Calculated properties

crystal; symmetry; system; method; result
CsCl-type CdLa; -; -; optB88-vdW; "density of states within about 0.2 eV of the Fermi energy 1.261 states/eV per atom; average band velocity magnitude at EF 3.330 10⁵ m/s; arithmetic mean of the Voigt and Reuss shear moduli 18.85 GPa; transverse acoustic velocity vT in polycrystalline form 1.637 km/s; Debye temperature (elastic) 176.8 K"
cubic Pd7Pb; Fm-3m; at a pressure of 4 GPa; CHGNet 0.3.0 (machine-learned potential); mean atomic volume 15.9 Å³/atom
Pt6Cu3AlIn2; C2/m; -; PET-OMat-S (machine-learned potential); compression modulus 173 GPa
monoclinic Ag2CdPbS3Te; Cm; -; DFT (PBEsol); "density of states within about 0.2 eV of the Fermi energy 0.260 states/eV per atom; arithmetic mean of the Voigt and Reuss shear moduli 12.49 GPa; modulus of elasticity (Hill average) 34.71 GPa; Poisson's ratio (Hill) 0.389; longitudinal acoustic velocity (polycrystalline average) 3.399 km/s; transverse acoustic velocity vT in polycrystalline form 1.449 km/s"
hexagonal Ta2MoS4Se2; P-6m2; under biaxial strain of +1.5% in the (0001) plane; rev-vdW-DF2; computed VBM–CBM gap 0.00 eV
tetragonal RbMnTe2; I-4m2; -; DFT (PBEsol); "density of states within about 0.2 eV of the Fermi energy 0.413 states/eV per atom; average band velocity magnitude at EF 3.917 10⁵ m/s; spin polarization P close to the Fermi level 99.96 %; maximum spin magnetic moment on a single atom 3.754 Bohr magnetons; E_MCA (positive: easy axis, negative: easy plane) 0.196 meV atom⁻¹; magnetocrystalline anisotropy energy density (positive for an easy axis) 0.951 MJ/m³"
tetragonal TiMo2Al2; P4/mbm; under biaxial strain of -3.6% in the (110) plane; r2SCAN meta-GGA; "density of states within about 0.2 eV of the Fermi energy 0.331 states/eV per atom; E_strain 50.77 meV atom⁻¹; mean in-plane stress σ∥ (positive = tensile) -15.42 GPa"
tetragonal Gd2BiO2; I4/mmm; [001]–[100] shear strain: +4.5%; HSE06 hybrid DFT; computed VBM–CBM gap 0.00 eV